| formula | symmetry | system | theory | result |
|---|---|---|---|---|
| GaCl | C2/m | - | rVV10 | lowest optical phonon at the zone centre (negative if imaginary) 50.45 cm⁻¹ |
| tetragonal SrNi$_2$Si$_2$ | No. 139 | -3.6% biaxial strain in the (001) plane | HSE12s | lowest optical phonon at the zone centre (negative if imaginary) 125.2 cm⁻¹ |
| Hf3W3Ge2Si | P-62m | on the lattice of Ti3W3Ge2Si | HSE06 | lowest optical phonon at the zone centre (negative if imaginary) 98.89 cm⁻¹ |
| trigonal VWC | No. 157 | - | PET-OMAD-S (machine-learned potential) | lowest optical phonon at the zone centre (negative if imaginary) 127.9 cm⁻¹ |
| β-Si3N4 | P63/m | - | HSE06 | lowest optical phonon at the zone centre (negative if imaginary) 182.8 cm⁻¹ |
| YScSi2 | Amm2 | - | HSE06 | lowest optical phonon at the zone centre (negative if imaginary) 175.6 cm⁻¹ |
| Li2Al2SeTe3 | P3m1 | on the lattice of In2Al2SeTe3 | rVV10 | lowest optical phonon at the zone centre (negative if imaginary) -91.66 cm⁻¹ |
| tetragonal GaAlNSb | No. 115 | - | HSE06 | lowest optical phonon at the zone centre (negative if imaginary) -72.08 cm⁻¹ |
| trigonal NbPt$_2$SSe$_5$ | No. 156 | - | rVV10 | lowest optical phonon at the zone centre (negative if imaginary) 23.61 cm⁻¹ |
| MoRh<sub>2</sub>Ru<sub>4</sub>Ta | P4/mmm, tetragonal | - | PBEsol | lowest optical phonon at the zone centre (negative if imaginary) 125.2 cm⁻¹; resistivity from phonons at 300 K (in the basal plane) 14.50 μΩ cm; resistivity from phonons at 300 K (along c) 13.65 μΩ cm; electron-phonon coupling constant λ 0.552; electrons' mean free path at 300 K 6.541 nm |
| cubic Sc$_2$AlHg | No. 225 | on the lattice of Sc2AlIn | PBEsol | lowest optical phonon at the zone centre (negative if imaginary) 109.1 cm⁻¹ |
| hexagonal Ti$_4$ZnInN$_2$ | No. 187 | -3% uniaxial strain along [1-100], other dimensions held | PET-MAD-S 1.6 (machine-learned potential) | lowest optical phonon at the zone centre (negative if imaginary) 79.97 cm⁻¹ |